Calculated properties

Ca3ZnGa3 (C2/m) was studied in r²SCAN, where its unscreened free-carrier plasma energy ħω_p equals 3.18 eV, its minimum Drude plasma frequency over polarization directions equals 2.45 eV, its position of the lowest plasmon resonance equals 12.39 eV, its LSPR quality factor −ε′/ε″ (λ = 633 nm) equals 0.30, its solar absorptance at zero transmittance equals 43 % and its luminous transmittance T_lum for a 10 nm thin film equals 30 %. Within r²SCAN, SrSn4 (Imma) is found to have a ⟨V_Bader⟩(Sr) of 20.2 Å^3 and a ⟨V_Bader⟩(Sn) of 31.2 Å^3. YZrTaN3 (P21/m) was studied in r²SCAN, where its C11 equals 502 GPa, its C12 equals 110 GPa, its C13 equals 131 GPa, its C22 equals 428 GPa, its C23 equals 139 GPa and its C33 equals 497 GPa. PrH2 (Fm-3m) was studied in r²SCAN, where its interband imaginary permittivity ε″ at 3 eV equals 9.0 and its interband imaginary permittivity ε″ at 5 eV equals 4.9. Within r²SCAN, Y2Pt3ZnGa4 (P-4m2) is found to have a real part of the dielectric constant at a wavelength of 633 nm of -9.0 and an ε″(633 nm) of 13. Ca3In (P63/mmc) was studied in r²SCAN, where its C11 equals 46.0 GPa, its C12 equals 25.2 GPa, its C13 equals 9.7 GPa, its C33 equals 67.6 GPa and its C44 equals 20.4 GPa. K3Nd(C2O4)3·3H2O (P-1) was studied in r2SCAN+rVV10, where its C11 equals 47.1 GPa, its C12 equals 25.9 GPa, its C13 equals 25.0 GPa, its C22 equals 40.4 GPa, its C23 equals 28.2 GPa and its C33 equals 43.4 GPa. Within r²SCAN, YNi4ZnGa2 (R-3m) is found to have a principal EFG component Vzz at the Y site of -3.72 ×10²¹ V/m², a (Vxx − Vyy)/Vzz at the Y site of 0.00, a principal EFG component Vzz at the Zn site of -0.32 ×10²¹ V/m², a (Vxx − Vyy)/Vzz at the Zn site of 0.00, a magnitude of CQ(Zn) of 0.951 MHz and a highest NQR transition frequency for Zn of 0.285 MHz. Cs2Pb2Te2Se (C2/m) was studied in r2SCAN+rVV10, where its me* equals 0.69 m_e. CaBiOsO6 (P-31c) was studied in r²SCAN, where its resistivity–mean free path product along the worst axis equals 112 ×10⁻¹⁶ Ω m² and its spin polarisation of the current equals 100 %. RaCu2O4 (I41/a) was studied in r2SCAN shifted to the HSE06 gap, where its calculated absorption onset energy minus bandgap equals 0.02 eV, its direct absorption onset at α = 10 μm⁻¹ equals 2.20 eV, its α at 589 nm (direct transitions only) equals 0.00 per μm and its ideal solar cell efficiency η (thickness L = 0.5 μm, direct absorption) equals 19.4 %. Within r2SCAN+rVV10, AcHBrCl (R3m) is found to have a band center ε_4p − E_VBM of occupied Br states of -1.19 eV, an occupation n_3p per Cl atom of 5.3 and a band center ε_3p − E_VBM of occupied Cl states of -1.94 eV.